DFT results

We ran r²SCAN on B9 Hg1 Rb2 Se9 (P1̄) and found that its average partial charge on rubidium by Bader partitioning is 0.86 e, its average partial charge on mercury by Bader partitioning is 0.42 e, its average partial charge on boron by Bader partitioning is 0.50 e and its average partial charge on selenium by Bader partitioning is -0.74 e. We ran r2SCAN+U on Ca1 Co2 Fe6 O24 Sr7 (Amm2) and found that its average partial charge on strontium by Bader partitioning is 1.63 e, its average partial charge on calcium by Bader partitioning is 1.65 e, its average partial charge on cobalt by Bader partitioning is 1.78 e, its average partial charge on iron by Bader partitioning is 1.97 e and its average partial charge on oxygen by Bader partitioning is -1.18 e. When Ba8 I4 N3 P1 (R3̄m) is calculated with r2SCAN+rVV10, the average partial charge on barium by Bader partitioning is 1.33 e, the average partial charge on phosphorus by Bader partitioning is -1.81 e, the average partial charge on nitrogen by Bader partitioning is -1.88 e and the average partial charge on iodine by Bader partitioning is -0.80 e. When Ag1 F4 Mg1 Na1 (Imma) is calculated with r²SCAN, the average partial charge on sodium by Bader partitioning is 0.90 e, the average partial charge on silver by Bader partitioning is 0.75 e, the average partial charge on magnesium by Bader partitioning is 1.79 e and the average partial charge on fluorine by Bader partitioning is -0.86 e. We ran r²SCAN on gamma-Co₂Zn₁₁ and found that its average partial charge on cobalt by Bader partitioning is -0.32 e and its average partial charge on zinc by Bader partitioning is 0.06 e. When Mg3 Pd4 Y1 (P4/mmm) is calculated with r²SCAN, the average partial charge on yttrium by Bader partitioning is 1.66 e, the average partial charge on magnesium by Bader partitioning is 1.57 e and the average partial charge on palladium by Bader partitioning is -1.59 e. When Cu1 Pd1 Y2 (P4/mmm) is calculated with r²SCAN, the average partial charge on yttrium by Bader partitioning is 1.58 e, the average partial charge on palladium by Bader partitioning is -1.70 e and the average partial charge on copper by Bader partitioning is -1.46 e. When CdCN2 (R-3m) is calculated with r²SCAN, the average partial charge on cadmium by Bader partitioning is 1.30 e, the average partial charge on carbon by Bader partitioning is 1.76 e and the average partial charge on nitrogen by Bader partitioning is -1.53 e. When LuNiAl2 (Cmcm) is calculated with r²SCAN, the average partial charge on lutetium by Bader partitioning is 1.51 e, the average partial charge on nickel by Bader partitioning is -3.20 e and the average partial charge on aluminum by Bader partitioning is 0.84 e. We ran r²SCAN on CaPdAl (P-62m) and found that its average partial charge on calcium by Bader partitioning is 1.34 e, its average partial charge on palladium by Bader partitioning is -2.12 e and its average partial charge on aluminum by Bader partitioning is 0.78 e. When Ga1 Sr2 Zn5 (Cmcm) is calculated with r²SCAN, the average partial charge on strontium by Bader partitioning is 1.34 e, the average partial charge on zinc by Bader partitioning is -0.37 e and the average partial charge on gallium by Bader partitioning is -0.83 e. We ran r²SCAN on Ge2 Hf1 Sb2 Zr1 (P4mm) and found that its average partial charge on hafnium by Bader partitioning is 1.50 e, its average partial charge on zirconium by Bader partitioning is 1.46 e, its average partial charge on germanium by Bader partitioning is -0.64 e and its average partial charge on antimony by Bader partitioning is -0.84 e.